Calculated properties

DD-RSH-CAM gives a substitutional Mg impurity at the Cu site (MgCu) in orthorhombic CuPdS3Sb in P212121 (remark: further charges may be stable) a (+/0) CTL above the VBM of 1.41 eV and a (+/0) CTL below the CBM of 0.02 eV.